{"compound": "Nb2Ba4TeO12", "space_group": "R3m", "system": "at 300 K", "method": "DFT (r2SCAN)", "median phonon MFP for thermal transport [nm]": 24, "median heat-carrier speed [km s⁻¹]": 2.7, "median heat-carrier lifetime [ps]": 6.9}